When a single Ta adatom on diamond(111), with one H on each top C atom is calculated with r²SCAN+rVV10, the d_min(adatom–H) at the saddle point of the lowest-energy hopping path is 2.70 angstrom, the saddle-point height over the outermost atom of the clean surface, lowest-energy hopping path is 2.39 angstrom, the Bader charge at the saddle point of the lowest-barrier hop is 0.05 e and the Hirshfeld spin moment (absolute value) of the diffusing adatom at the top of the lowest hopping barrier is 2.89 μ_B.

When a single In adatom on Si(100)-(2×1), with one OH and one H on each dimer, and every OH on the same side of the row is calculated with r²SCAN+rVV10 (remark: may depend on the cell and k-mesh), the d_min(adatom–H) at the saddle point of the lowest-energy hopping path is 2.57 angstrom, the saddle-point height over the outermost atom of the clean surface, lowest-energy hopping path is -1.44 angstrom and the Hirshfeld spin moment (absolute value) of the diffusing adatom at the top of the lowest hopping barrier is 0.00 μ_B.